Calculated properties

Task: estimate the PBE result for a (101) thin film of intermetallic Al2Cu (about 8 Å thick, with Zn for the outermost Cu).
Answer: workfunction 4.34 eV

Task: estimate the PBEsol result for a (0001) thin film of intermetallic FeRu3 (about 8 Å thick, with Pd for the outermost Fe).
Answer: workfunction 5.26 eV

Task: estimate the PBEsol result for the (100) surface of NbRuAl2 [I-4m2] (7.9 Å film).
Answer: workfunction 4.42 eV

Q: What does PBEsol give for the (111) facet of NaTl-type LiZn (7.0 Å film)?
A: The workfunction is 2.90 eV.

Q: What does r2SCAN give for the (110) facet of tetragonal intermetallic IrRhAl2 [P4/mmm] (4.2 Å film)?
A: The workfunction is 4.95 eV.

Task: estimate the PBE result for the (001) facet of orthorhombic hafnium palladium silicide (HfPdSi) [Pnma] (3.8 Å film).
Answer: workfunction 3.57 eV

Task: estimate the PBEsol result for the (001) facet of orthorhombic hafnium molybdenum silicide (HfMo2Si6) [C222] (6.5 Å film).
Answer: workfunction 4.25 eV

Q: What does LDA give for the (101) facet of CuAl2-type Zr2Ni (8.0 Å film)?
A: The workfunction is 3.78 eV.